DFT results

- orthorhombic CsBOF2 (space group Cmc21, orthorhombic): r²SCAN density 3.91 g/cm³, energy above competing phases 35 meV/atom, cohesive energy 5.25 eV/atom
- cubic Mg2PtGa (space group Fm-3m, cubic): r²SCAN density 7.85 g/cm³, energy above competing phases 193 meV/atom, cohesive energy 3.50 eV/atom, states at Fermi level 0.32 per eV per atom
- WMo3C4 (space group P-6m2): r²SCAN density 10.42 g/cm³, energy above competing phases 1 meV/atom, cohesive energy 7.08 eV/atom, states at Fermi level 0.19 per eV per atom
- LuAlC (space group Cmcm): r2SCAN+rVV10 density 7.79 g/cm³, energy above competing phases 4 meV/atom, cohesive energy 5.92 eV/atom, states at Fermi level 0.11 per eV per atom
- D019 YAl3 (space group P63/mmc): r²SCAN density 3.59 g/cm³, energy above competing phases -27 meV/atom, cohesive energy 4.19 eV/atom, states at Fermi level 0.34 per eV per atom; vs observed: YAl3 (hexagonal, high-temperature): density 3.6 g/cm³
- tetragonal Ti2NbIn (space group P4/mmm, tetragonal): r²SCAN density 6.87 g/cm³, states at Fermi level 0.925 per eV per atom
- tetragonal NdB4 (space group P4/mbm, tetragonal): r2SCAN+rVV10 density 5.79 g/cm³, energy above competing phases -79 meV/atom, states at Fermi level 0.09 per eV per atom; vs observed: density 5.83 g/cm³ (tetragonal, theoretical density)
- tetragonal Ca3In4N2 (space group I4/mmm, tetragonal): r2SCAN+rVV10 density 5.35 g/cm³, energy above competing phases 82 meV/atom, cohesive energy 3.59 eV/atom, states at Fermi level 0.24 per eV per atom
- monoclinic Sr2ScSbO6 (space group P21/c, monoclinic): r²SCAN density 5.58 g/cm³, energy above competing phases -95 meV/atom, cohesive energy 5.69 eV/atom; vs observed: Sr2ScSbO6 (tetragonal): density 5.49 g/cm³
- LuHfIr2 (space group Fm-3m): PBEsol density 17.39 g/cm³, states at Fermi level 0.74 per eV per atom
- trigonal Y2Zn3P4 (space group P3m1, trigonal): r²SCAN density 4.58 g/cm³, energy above competing phases -2 meV/atom, cohesive energy 3.91 eV/atom, states at Fermi level 0.03 per eV per atom
- Pd3Ga2Al3Si (space group Imm2): r²SCAN density 6.24 g/cm³, energy above competing phases 90 meV/atom, cohesive energy 4.24 eV/atom, states at Fermi level 0.33 per eV per atom
- tetragonal CaGe2 (space group I41/amd, tetragonal): r²SCAN density 4.47 g/cm³, states at Fermi level 0.35 per eV per atom
- La4Ac2TlIn (space group I4/mmm): r2SCAN+rVV10 density 8.19 g/cm³, energy above competing phases 45 meV/atom, cohesive energy 4.01 eV/atom, states at Fermi level 1.57 per eV per atom
- monoclinic Sr2HfZrO6 (space group P21/m, monoclinic): r²SCAN density 6.52 g/cm³, energy above competing phases 0 meV/atom, cohesive energy 6.89 eV/atom
- MoSi (space group P213): r²SCAN density 7.19 g/cm³, energy above competing phases 107 meV/atom, cohesive energy 5.47 eV/atom, states at Fermi level 0.61 per eV per atom
- orthorhombic YAlSi (space group Cmcm, orthorhombic): r2SCAN+rVV10 density 4.09 g/cm³, energy above competing phases -9 meV/atom, cohesive energy 4.99 eV/atom, states at Fermi level 0.28 per eV per atom
- trigonal ordered AgTe1.5Se0.5 (space group P-3m1, trigonal): r2SCAN+rVV10 density 7.45 g/cm³, energy above competing phases 45 meV/atom, cohesive energy 2.78 eV/atom, states at Fermi level 0.31 per eV per atom
- tetragonal Pd5Hg2Pb (space group P4/mmm, tetragonal): r²SCAN density 13.77 g/cm³, energy above competing phases 15 meV/atom, cohesive energy 3.29 eV/atom, states at Fermi level 0.20 per eV per atom
- tetragonal BaMg2Au4Si2 (space group P4/mmm, tetragonal): PBEsol density 9.88 g/cm³, states at Fermi level 0.30 per eV per atom
- InGa3AsP3 (space group Cm): r2SCAN+rVV10 density 4.66 g/cm³, energy above competing phases 49 meV/atom, cohesive energy 3.61 eV/atom
- rhombohedral ZnInGaSe4 (space group R3m, rhombohedral): r²SCAN density 5.33 g/cm³, energy above competing phases 87 meV/atom, cohesive energy 3.08 eV/atom, states at Fermi level 0.01 per eV per atom
- hexagonal LaAg2Al3 (space group P6/mmm, hexagonal): PBE density 5.97 g/cm³, energy above competing phases -15 meV/atom, cohesive energy 3.65 eV/atom, states at Fermi level 0.33 per eV per atom
- Cu6W5S10I6 (space group P1): r2SCAN+rVV10 density 6.52 g/cm³, energy above competing phases 30 meV/atom, cohesive energy 4.50 eV/atom